First-principles data

At the r²SCAN level, ScMnSi [P-62m] shows a Fermi-level density of states of 0.56 per eV per atom.
At the r²SCAN+rVV10 level, the 121Sb Mössbauer spectrum of Sb2SeS2 [Pnma] shows an average Mössbauer isomer shift (IS) referenced to InSb of -5.92 mm/s.
At the r²SCAN level, YNi₃Sn₂ [P-62m] shows an interband ε2 at 3 eV of 9.7 and an interband ε2 at 5 eV of 9.4.
According to r²SCAN, Ag₆PtF₁₂ [R-3] has a fractional change in magnetic moment per fractional change in volume of -0.05 and an inverse volume compressibility of 63.4 GPa.